Calculations on potassium titanium sulfide (KTi2S4) (P2_1/m, no. 11) with r²SCAN yield a shear modulus of 22 GPa and a Young's modulus of 55 GPa.